First-principles data

Task: estimate the r2SCAN result for an isolated In solute atom in Hf3Ge2 (P4/mbm, No. 127).
Answer: heat of solution of In on Ge's site 0.75 eV, heat of solution of In on Ge's site at saturation 0.90 eV, change of volume by one atom of In on Ge's site 8.3 Å³ and binding energy of In on Ge's site with a vacancy -0.09 eV